Calculated properties

HSEsol+SOC gives Ir8Ni in I4/mmm, tetragonal (-1.5% [100] uniaxial strain) a calculated band gap of 0.00 eV.